{"compound": "GaS/α-In2Se3 heterostructure (monolayer on polar monolayer)", "system": "2×2 on √3×√3 cells, rotated by 30°, the polar layer strained to fit, as the polar layer's dipole switches from away from GaS to toward it", "method": "rev-vdW-DF2", "remark": "not checked against measurements", "energy difference per unit area (final minus initial) [meV/Å²]": 0.65, "change in the vacuum-to-vacuum electrostatic potential difference, Δ(φ_above − φ_below) [V]": 2.125, "average ESP shift at GaS sites relative to polar-layer sites [V]": 1.021}
{"compound": "SnSe2(1L)/In2S3(1L) stack (polar In2S3, α-In2Se3 prototype)", "system": "1×1/1×1 stack, matching strain applied to the polar layer, its polarization P switched away → toward SnSe2", "method": "rev-vdW-DF2", "remark": "not checked against measurements", "energy difference per unit area (final minus initial) [meV/Å²]": 1.02, "change in the vacuum-to-vacuum electrostatic potential difference, Δ(φ_above − φ_below) [V]": 2.759, "average ESP shift at SnSe2 sites relative to polar-layer sites [V]": 1.322}